{"formula": "Co6HfGe4Si2", "sg": "P-6m2, #187", "case": "-1% biaxial strain parallel to (11-20)", "xc": "r²SCAN", "calculated energy gap [eV]": 0.00}
{"formula": "Cu4Pt", "sg": "Immm, #71", "case": "+1.6% biaxial strain parallel to (001)", "xc": "PBEsol", "DOS within ~0.2 eV of E_F [states/eV per atom]": 0.362, "E_strain [meV/atom]": 5.033, "mean biaxial stress (tension positive) [GPa]": 4.091}
{"formula": "TaNbO5", "sg": "Pmc21", "case": "+1.5% biaxial strain in the (010) plane", "xc": "r²SCAN", "unit cell dimension a [Å]": 3.610, "b lattice parameter [Å]": 12.10, "length of lattice vector c [Å]": 5.657, "ρ [g/cm3]": 4.755, "avg. NN distance r_NN [Å]": 1.856, "shortest O–neighbor distance in the first coordination shell [Å]": 1.793}
{"formula": "HfGeO4", "sg": "P-4m2, #115", "case": "with the lattice vectors of HfTiO4", "xc": "HSE06", "calculated energy gap [eV]": 2.13}